First-principles data

| Formula | Symmetry | Case | Method | Remark | Result |
|---|---|---|---|---|---|
| N₂H₄(ads) on Ru(101̄5) | - | - | detailed balance with unit sticking on RPBE//rev-vdW-DF2 | the same calculation in rev-vdW-DF2 missed its lab check on binding energies | base-10 logarithm of the desorption rate constant in s⁻¹ at 200 °C 5.0; base-10 logarithm of the desorption rate constant in s⁻¹ at 300 °C 7.0; base-10 logarithm of the desorption rate constant in s⁻¹ at 400 °C 8.4 |
| Cu | Fm-3m | A step (close-packed, with a square microfacet) on the (111) surface, unreconstructed, one layer high, from the vicinal (335) surface with terraces 8.0 Å wide | PBEsol | the same calculation in r2SCAN+rVV10 missed its lab check | step formation energy E_step per unit cell along the step 318 meV; step formation energy β per unit length 125.8 meV/Å |
| an O vacancy near the interface of amorphous HfO2 on amorphous InGaZnO4 | - | 5.1 Å into the amorphous InGaZnO4 from interface 1, at a site bonded to 2 Ga + 1 In + 1 Zn | HSE06 | one site in one model; the defect moves or rebonds away from this site | spin-only total magnetic moment of the supercell, charge state +2 0.00 μB; shortest Ga-Ga distance across the vacancy in charge state +2 3.00 angstrom |
| amorphous InGaZnO4 of low density (5.24 g/cm³) | - | O atom (bonded to 1 In, 1 Ga and 2 Zn at 1.87 to 2.38 Å), defect-free, quenched sample 7 | LAK on r²SCAN geometries | such values missed their lab check; a learned potential made the glass | C_Q (e²qQ/h) of ¹⁷O -2.05 MHz |
| freestanding ZrO₂ membrane with (101) faces and 5 cation layers, derived from the tetragonal P42/nmc polymorph | - | 2 adsorbed H₂O per face per 45 Å² surface unit cell, indices based on a 3.6 × 3.6 × 5.2 Å unit cell | r²SCAN+rVV10 | this method missed its lab check | surface energy σ (mean of both faces, relative to the crystal and free H2O at 0 K) 0.43 J/m2; integral adsorption energy per H₂O, starting from the uncovered film (negative for exothermic uptake) -1.465 eV |
| Co(CH3N(CH3)CH2CHN(CH3)CH3) adsorbed on Al/Co-terminated CoAl(110) | - | - | rev-vdW-DF2 | - | intramolecular C–C bond length of the adsorbed species 1.51 angstrom |
| cyclo[C(CH₃)(SiCl)CHCHCHCH] on Si-terminated PtSi(011) (axes b < a < c) | - | - | rev-vdW-DF2 | this method missed its lab check; the surface itself rearranges | E_form using CH₄, SiH₄, HCl and H₂ gases as references 3.82 eV |
| SiO₂(101) (α-cristobalite, single SiOH: 4.9 nm⁻²) | - | surface O atom (bonded to Si, and to Hf of the adsorbate; 0.3 Å below the adsorbate-free surface's top heavy atom) beside the adsorbed product of the step O-HfCl3* + tBuOH → O-HfCl2(OtBu)* + HCl (earlier: HfCl4 binds at O-H and loses Cl as HCl), θ = 0.61 nm⁻² | r²SCAN ΔSCF on r²SCAN+rVV10 geometries | its lab check passed, but had no case like this; the product may have lower forms | E_B(O 1s) (adsorbate-free surface E_vac = 0, calibrated to one experimental line) 537.12 eV; O 1s binding energy shift relative to the substrate peak -0.86 eV; initial-state term of ΔE_B(O 1s) relative to the substrate line -0.21 eV; final-state contribution to the O 1s core-level shift relative to the substrate peak -0.65 eV |
| CHC adsorbed on Ir(111) precovered with 3.9 I per nm² | - | 1.03 nm² cell | optB88-vdW//rev-vdW-DF2 | the same calculation in rev-vdW-DF2 missed its lab check on clean surfaces | E_form using CH₄ gas and H₂ gas as references 3.17 eV; weakening of adsorption relative to the clean surface (positive if weaker) 0.55 eV |
| single gas-phase pair of neutral Ge and I atoms | - | ΔE = E_pair − ΣE_atom, lowest electronic state identified | scalar-relativistic Hartree-Fock | not checked against measurements | interatomic potential at 1.3 Å 57.57 eV; interatomic potential at 1.4 Å 39.04 eV; interatomic potential at 1.5 Å 26.22 eV; interatomic potential at 1.6 Å 17.24 eV; interatomic potential at 1.8 Å 6.555 eV; interatomic potential at 2 Å 1.456 eV |
| cubic W | Im3̄m | freestanding (100) thin film (t = 3.01 nm), at 300 K, for charge transport in the [011] direction in a slab of 19 atomic planes | PBEsol on rescaled r²SCAN geometries | not checked against measurements | G_ball/W (ΔE_F = -0.2 eV) 25.6 G₀/nm; G_ball/W (ΔE_F = -0.1 eV) 26.7 G₀/nm; G_ball/W (ΔE_F = +0.1 eV) 28.1 G₀/nm; G_ball/W (ΔE_F = +0.2 eV) 28.3 G₀/nm |
| cubic Ge | Fd3̄m | 90° Shockley partials, Burgers vector 1/6⟨112⟩, line along ⟨110⟩, glide plane (111), core structure: glide set, with the double-period reconstruction, dipole array with cores 20 Å apart | r2SCAN | not checked against measurements | dislocation core energy per unit length (core radius r_c = b) 0.058 eV/Å; E_core + E_el + E_SF per unit length of dislocation 0.482 eV/Å; prelogarithmic energy factor 0.182 eV/Å; excess volume per unit length, ΔV/L 0.9 Å³/Å |
| single gas-phase pair of neutral Hf and Pb atoms | - | spin treatment: unrestricted, state: lowest found | scalar-relativistic PBE0 | unlike r2SCAN's | net number of unpaired electrons at 1.2 Å 2; net number of unpaired electrons at 1.5 Å 0.00 |
| process Nb(O)H₃(g) + e⁻ → Nb(O)H₂(g) + H⁺(g) + 2e⁻ | - | - | PBE0-D3(BJ)//ωB97X-D3(BJ) | not checked against measurements | 0 K thermochemical threshold energy 16.43 eV |
| the gas-phase dissociative ionization e⁻ + c-C4H6F2 → C4H5F2 (SMILES FC1(F)[CH]CC1) + H⁺ + 2 e⁻ | - | parent molecule: 1,1-difluorocyclobutane | PBE0-D3(BJ)//ωB97X-D3(BJ) | - | 0 K thermochemical threshold energy 17.76 eV |
| cubic InMgLi₂ | Fm3̄m | r2SCAN lattice parameters and atomic positions | LAK + Boltzmann transport with a constant mean free path | not checked against measurements | relative resistivity change in a transverse magnetic field (orbital effect, averaged over three axes, B times mean free path of 100 T nm) 0.73 %; relative resistivity change in a transverse magnetic field (orbital effect, averaged over three axes, B times mean free path of 1000 T nm) 28 %; orbital LMR at B × MFP = 100 T nm (mean of three axes) 0.36 %; orbital LMR at B × MFP = 1000 T nm (mean of three axes) 15 % |
| monoclinic ZrHfO₄ | Pc | defect pair of an interstitial H atom and an interstitial H atom, ordered alloy, ground-state structure in each charge state | DD-r²SCAN | not checked against measurements | lowest principal elastic dipole moment at charge 0 (positive sign: defect expands the lattice) 6.3 eV; intermediate eigenvalue of the elastic dipole tensor in charge state 0 (positive for lattice expansion) 6.7 eV; highest principal component of the elastic dipole tensor, P_max (charge state 0, positive for expansion of the host) 9.3 eV |
| cubic diamond (C) | - | Alᵢ diffusion, path: the lowest for long-range travel, charge +1 | HSE06 | - | E_mig 0.67 eV |
| V_O + F near the interface of a-SiO₂ on a-InGaZnO₄ (model 2) | - | depth in a-InGaZnO₄ = 3.4 Å, relative to interface 2 | HSE06 | one site in one model; includes a wider rearrangement of the stack; a lower structure may be missing; not checked against measurements | E_bind (> 0 if bound) relative to interstitial F 7.0 Å into amorphous InGaZnO₄, E_F at VBM (a-InGaZnO₄) -0.52 eV; E_B, positive when bound, relative to interstitial F 7.0 Å deep in amorphous InGaZnO₄, E_F at the centre of the amorphous InGaZnO₄ gap 2.56 eV |
| hexagonal Pd2Ge | P-62m | r2SCAN structure | r²SCAN + spin-orbit coupling + Boltzmann transport with a constant mean free path | the same calculation in r2SCAN missed its lab check; the mean Hall coefficient's sign depends on the scattering that is assumed | ordinary Hall effect (OHE) coefficient in a weak a-axis magnetic field at 295 K (negative for electrons) 4.93 ×10⁻¹⁰ m³/C; normal Hall coefficient at 295 K in a weak magnetic field parallel to c (negative for n-type conduction) -3.27 ×10⁻¹⁰ m³/C; direction-averaged ordinary low-field Hall coefficient R_H at 295 K (negative for electrons) 2.19 ×10⁻¹⁰ m³/C |
| the gas-phase oxidative addition Co(CH2CHCH2)(CO)2 + HCl → CoH(CH2CHCH2)Cl(CO)2 | - | - | ωB97X-D3(BJ) | a species has a lower, rearranged form; the path may end in a higher isomer of the product | distance in the product between the formerly bonded Cl and H atoms 3.74 angstrom; Mayer bond order of the broken Cl-H bond in the product 0.03; Co-Cl distance in the product (new bond) 2.30 angstrom; Co-Cl Mayer BO (bond formed, product) 0.81; Co-H distance in the product (new bond) 1.45 angstrom; Co-H Mayer BO (bond formed, product) 0.82 |
| reaction Ta((CH3)3CN)(N(CH3)2)(NH)* → Ta((CH3)3CN)(NH)* + N(CH3)2* on N-terminated ε-TaN(10-11) | - | - | RPBE//rev-vdW-DF2 | the saddle has no imaginary mode on a rigid slab; the barrier may be too low, as DFT didn't follow the whole path | activation energy from the adsorbed reactant 1.21 eV |
| aqueous oxidation of the Si-Si bond of Si(OSiH3)(SiH3)2-SiH3 (a cluster model of silicon under its native oxide) by H2O2 | - | multistep oxidation in 1 M etchant with 3 extra explicit solvent waters | B3LYP-D4/C-PCM | this method missed its lab check | Gibbs energy change at 25 °C on going from the structure at the foot of the ωB97M-V barrier to the one at its top 104.1 kJ/mol |
| amorphous HfO2 with 6.7 OH per nm² | - | reaction O-H* + SnCl4 → O-SnCl3* + HCl, 1.19 nm² cell | optB88-vdW//r²SCAN+rVV10 | not checked against measurements; one patch of a glass that a learned potential made | reaction energy to the adsorbed products, relative to the separated reactants -0.61 eV; reaction energy between isolated reactants and isolated products -0.43 eV; energy of desorption of the volatile product 0.18 eV |
| bixbyite In₂O₃ | Ia3̄ | substitutional Rh on the In site, at the 8a Wyckoff position with 6 O nearest neighbours, average distance 2.18 Å | r²SCAN with HSE06 band edges | less sure for a partly filled d or f shell; the host's gap may be too narrow | (2+/+) level relative to the valence band maximum 0.87 eV; (2+/+) level's depth below the conduction band minimum 1.74 eV; (+/0) level relative to the valence band maximum 1.67 eV; (+/0) level's depth below the conduction band minimum 0.94 eV |
| single gas-phase pair of neutral B and Cr atoms | - | lowest-energy state found, zero impact parameter, as a function of c.m. collision energy | scalar-relativistic CCSD(T) | not checked against measurements | distance of closest approach at 1 eV 1.443 angstrom; distance of closest approach at 3 eV 1.312 angstrom; distance of closest approach at 10 eV 1.106 angstrom; distance of closest approach at 30 eV 0.903 angstrom; distance of closest approach at 100 eV 0.689 angstrom; distance of closest approach at 300 eV 0.4981 angstrom |
| NiSi(010) (clean surface, Pnma indexing, b = shortest axis) | - | Cl atom (bonded to Si) of intact adsorbed SiHCl3, θ = 0.89 nm⁻² | r²SCAN ΔSCF on r²SCAN+rVV10 geometries | its lab check passed, but had no case like this; the thin slab distorts; the surface is metastable, as it has a lower form; at best metastable, as a reacted form is lower | Cl 2p3/2 core-electron binding energy (CEBE) from E_F on a scale anchored to one measured line 199.22 eV |
| amorphous indium gallium zinc oxide with an atomic ratio of In:Ga:Zn = 1:3:6 | - | Ga atom (bonded to 4 O; 2.98 Å from the defect) at an O vacancy holding two H (charge +2; as one H on metal and a hydroxyl; the missing O was bonded to 1 Ga and 3 Zn; nearest metals Ga at 1.8 Å, Zn at 2.1 Å, Zn at 2.3 Å, Zn at 2.8 Å and Zn at 3.3 Å) | r2SCAN | not checked against measurements; a learned potential made the glass; the structure isn't a minimum in HSE06; without the cell's charged background, about 0.2 eV higher per unit of positive charge; with the core hole its sign may differ | Ga 1s binding energy shift in the initial-state approximation, relative to the Ga mean in the pristine film -0.27 eV; Ga 1s binding energy shift in the initial-state approximation, relative to the same atom without the defect 0.04 eV |
| the Al adatom on Al-terminated θ-CuAl2(001) | - | ideal cut, lowest-energy termination | RPBE + transition-state theory with r²SCAN vibrations | the same calculation in r2SCAN missed its lab check on pure metals' adatoms | log10 of the single-defect diffusivity in cm² s⁻¹ at 300 °C -5.1; log10 of the surface diffusion coefficient for mass transport times layer thickness, δD_s in cm³/s, at 100 °C for the stoichiometric crystal -19.7; log10 of the surface diffusion coefficient for mass transport times layer thickness, δD_s in cm³/s, at 300 °C for the stoichiometric crystal -15.9; log10 of the surface diffusion coefficient for mass transport times layer thickness, δD_s in cm³/s, at 400 °C for the stoichiometric crystal -14.9 |
| the gas-phase reaction [Ti(CF3)4]2 → 2 Ti(CF3)4 | - | - | ωB97M-V//PBE0-D3(BJ) | not checked against measurements; the functionals disagree widely; a species has a lower, rearranged form | Δ_dissH(298 K) 226.5 kJ/mol; Gibbs energy change on reaction at 298 K and 1 bar 123 kJ/mol; Gibbs energy change on reaction at 500 K and 1 bar 68 kJ/mol; Gibbs energy change on reaction at 700 K and 1 bar 20 kJ/mol |
| single Cl-for-O substitution in an amorphous oxide with cation composition In:Ga:Zn = 10:1:1 | - | parent site O, CN = 4: Ga 1.86 Å, In 2.18 Å, In 2.24 Å, In 2.28 Å, Fermi level: CBM, references: ½Cl₂, ½O₂ | DD-PBE0 | a learned potential made the glass; not checked against measurements; one site in one model; includes a lasting rearrangement of the glass | ΔE_f (charge +1) 1.98 eV |
| amorphous indium gallium zinc oxide with an atomic ratio of In:Ga:Zn = 3:1:2 | - | In atom (with a share of the trapped electrons; neighbours O at 2.14, 2.18, 2.22, 2.23 and 2.40 Å; nearest metal Ga at 3.06 Å; 1.94 Å from the defect) at an O vacancy (charge 0; the missing O was bonded to 2 In, 1 Ga and 1 Zn; nearest metals Ga at 1.5 Å, In at 1.9 Å, Zn at 2.0 Å, In at 2.6 Å and Ga at 3.0 Å) | LAK on r²SCAN geometries | such values missed their lab check, which had only other elements; a learned potential made the glass | ¹¹⁵In quadrupolar coupling constant C_Q 152 MHz; electric field gradient asymmetry parameter 0.17 |